Computed values

formula, space group, functional, result
Sr3BiGaO6, P21/c, r2SCAN + SOC, valence-band spin-splitting energy 0.00 meV; k-linear spin-splitting coefficient of the valence band 0.00 eV Å; conduction-electron spin splitting 0.00 meV; conduction-band spin-splitting coefficient α 0.00 eV Å
GeH2At2, #12, r2SCAN + SOC, valence-band spin-splitting energy 0.00 meV; k-linear spin-splitting coefficient of the valence band 0.00 eV Å; conduction-electron spin splitting 0.00 meV; conduction-band spin-splitting coefficient α 0.00 eV Å
BaTi(PO4)2, P-3m1, r2SCAN + SOC, valence-band spin-splitting energy 0.00 meV; k-linear spin-splitting coefficient of the valence band 0.00 eV Å; conduction-electron spin splitting 0.00 meV; conduction-band spin-splitting coefficient α 0.00 eV Å
AgPbSF, P4/nmm, r2SCAN + SOC, valence-band spin-splitting energy 0.00 meV; k-linear spin-splitting coefficient of the valence band 0.00 eV Å; conduction-electron spin splitting 0.00 meV; conduction-band spin-splitting coefficient α 0.00 eV Å
Sb4O5F2, #14, r2SCAN + SOC, valence-band spin-splitting energy 0.00 meV; k-linear spin-splitting coefficient of the valence band 0.00 eV Å; conduction-electron spin splitting 0.00 meV; conduction-band spin-splitting coefficient α 0.00 eV Å
RbNa2SbF6, #146, r2SCAN + SOC, valence-band spin-splitting energy 2 meV; conduction-electron spin splitting 0.00 meV; conduction-band spin-splitting coefficient α 0.09 eV Å
K6AlP3, #11, r2SCAN + SOC, valence-band spin-splitting energy 0.00 meV; k-linear spin-splitting coefficient of the valence band 0.00 eV Å; conduction-electron spin splitting 0.00 meV; conduction-band spin-splitting coefficient α 0.00 eV Å
TlCaF5, #15, r2SCAN + SOC, valence-band spin-splitting energy 0.00 meV; k-linear spin-splitting coefficient of the valence band 0.00 eV Å; conduction-electron spin splitting 0.00 meV; conduction-band spin-splitting coefficient α 0.00 eV Å
FrK2TaPo4, I-42m, r2SCAN + SOC, valence-band spin-splitting energy 18 meV; k-linear spin-splitting coefficient of the valence band 0.34 eV Å; conduction-electron spin splitting 5 meV; conduction-band spin-splitting coefficient α 0.15 eV Å
C11H12ClFN2O2, #2, r2SCAN + SOC, valence-band spin-splitting energy 0.00 meV; k-linear spin-splitting coefficient of the valence band 0.00 eV Å; conduction-electron spin splitting 0.00 meV; conduction-band spin-splitting coefficient α 0.00 eV Å
Ba2Zn2B6O13, P-1, r2SCAN + SOC, valence-band spin-splitting energy 0.00 meV; k-linear spin-splitting coefficient of the valence band 0.00 eV Å; conduction-electron spin splitting 0.00 meV; conduction-band spin-splitting coefficient α 0.00 eV Å
CsK2Ga9, #119, r2SCAN + SOC, valence-band spin-splitting energy 23 meV; conduction-electron spin splitting 7 meV; conduction-band spin-splitting coefficient α 0.21 eV Å
KTl2VO4, #31, r2SCAN + SOC, valence-band spin-splitting energy 0.00 meV; conduction-electron spin splitting 0.00 meV
C10H13Cl3S2Se, #2, r2SCAN + SOC, valence-band spin-splitting energy 0.00 meV; k-linear spin-splitting coefficient of the valence band 0.00 eV Å; conduction-electron spin splitting 0.00 meV; conduction-band spin-splitting coefficient α 0.00 eV Å
C8H14ClN3O4, #2, r2SCAN + SOC, valence-band spin-splitting energy 0.00 meV; k-linear spin-splitting coefficient of the valence band 0.00 eV Å; conduction-electron spin splitting 0.00 meV; conduction-band spin-splitting coefficient α 0.00 eV Å
CsRbCl6, #10, r2SCAN + SOC, valence-band spin-splitting energy 0.00 meV; k-linear spin-splitting coefficient of the valence band 0.00 eV Å; conduction-electron spin splitting 0.00 meV; conduction-band spin-splitting coefficient α 0.00 eV Å